{"compound": "Ga2Se4Zr", "space_group": "P3m1", "method": "the study of doping limits (r²SCAN+rVV10, against HSE06's band edges)", "n-type doping limit below the conduction-band bottom [eV]": -1.52}